First-principles data

formula, space group, case, method, mean C–N distance (defect C to 3 N neighbours) [Å]
BN (boron nitride), F-43m, "complex of a B vacancy and C replacing B (V_{B}–C_{B}), charge state +1, Cs symmetry", PBEsol at r2SCAN's lattice, 1.490